Calculated properties

Compound  System  Functional  Remark  Result
hydroxylated monoclinic HfO2(-111), with 2.3 terminal OH and 2.3 bridging OH per nm²  band of the Hf-O stretch of OH bonded to two Hf (one mode per cell) at the reacting site before the step O-MoF5* + H2O → O-MoF4(OH)* + HF (earlier: MoF6 binds at O-H and loses F as HF), 1.3 nm² cell  PBEsol  not checked against measurements; other bonds also changed, which the equation doesn't show; less sure, as it couples to atoms that were held  infrared intensity (per cell, field normal to the surface) 0.6 km/mol
hydroxylated α-cristobalite SiO2(101) (single silanols, 4.9 OH/nm²)  surface O atom (bonded to H and Si, and to Sn of the adsorbate; donating an H bond to O; level with the adsorbate-free surface's top heavy atom) beside intact adsorbed SnCl2, 0.61 nm⁻² coverage  PBEsol ΔSCF on r²SCAN+rVV10 geometries  its lab check passed, but had no case like this  core-level O 1s binding energy (from the vacuum level of the adsorbate-free surface, calibrated to one measured line) 539.15 eV; core-level O 1s binding-energy shift (relative to the substrate's own line) 1.21 eV